Simulation summary

compound & space group & system & method & remark & equilibrium activation energy of diffusion by Mo vacancies, from its most stable site (Mo-rich) [eV] & equilibrium activation energy of diffusion by Mo vacancies, from its most stable site (N-rich) [eV] \\
\hline
MoN & Pnma & dissolved Os, rich limits from the elemental reference phases or the onset of spontaneous vacancy formation, neglecting secondary compound phases & PBEsol on r2SCAN geometries & the same calculation in r2SCAN missed its lab check; the perfect host can distort, which makes this less sure; this route is in doubt & 4.00 & 2.93 \\